| Crystal | Symmetry | Case | Method | Remark | Result |
|---|---|---|---|---|---|
| additional molybdenum atom in the amorphous Ta3N5 matrix | - | charge +2, mean over cells' lowest sites | DFT (r2SCAN) | this method missed its lab check; a learned potential made the glass | shortest interatomic distance from Mo 2.03 Å |
| additional molybdenum atom in the amorphous MgAl2O4 matrix | - | charge 0, mean over cells' lowest sites | DFT (r2SCAN) | this method missed its lab check; a learned potential made the glass | shortest interatomic distance from Mo 2.08 Å |
| interstitial Mo in densified vitreous SiO2 | - | charge 0, mean over cells' lowest sites | DFT (r2SCAN) | this method missed its lab check; the glass is a bond-switching model | shortest interatomic distance from Mo 1.99 Å |
| an extra Mo atom in amorphous As2Se3 | - | charge 0, mean over cells' lowest sites | DFT (r2SCAN) | this method missed its lab check; a learned potential made the glass; the guest binds to a flaw of the glass in some cells | shortest interatomic distance from Mo 2.28 Å |
| Si | Fd-3m, no. 227 | molybdenum replacing silicon at the Shockley partial of 90° character, Burgers vector 1/6⟨112⟩, line along ⟨110⟩, glide plane (111), core structure: glide set, with the single-period reconstruction, one defect per 15.4 Å of line | DFT (r2SCAN) | - | distance between molybdenum and its closest atom in the bulk, charge 0 2.45 Å; Lowdin charge of Mo, bulk defect in charge state 0 0.42 e; Hirshfeld moment on the Mo atom in the bulk crystal (q = 0) 1.62 μ_B; bulk defect relaxation volume (q = 0) 5.9 Å3 |